First-principles data

formula  case  functional  result
metathesis reaction Ti(CH3)2F2 + Al(CH3)3 → Ti(CH3)3F + Al(CH3)2F in the gas phase  -  ωB97X-D3(BJ)  length of the first reactant's titanium–fluorine bond undergoing reaction 1.76 Å; MBO of the reacting Ti–F bond in reactant 1 0.95; Hirshfeld stockholder charge of the first reactant's titanium atom 0.66 e; length of the reacting Al–C bond in the second reactant 1.96 Å; Mayer's bond order for the reacting aluminum-carbon bond in the second-listed reactant 1.05; Al Hirshfeld charge (reactant 2) 0.59 e
intermediate formed when WOF4 undergoes gas-phase ligand exchange with TiCl4 to yield WOClF3 and TiCl3F  singlet, with both the reactant and the product bonds  ωB97X-D3(BJ)  d(Ti–F) for the bond formed by the reaction 2.23 Å; bond order (Mayer) of the Ti–F bond formed on going from reactants to products 0.23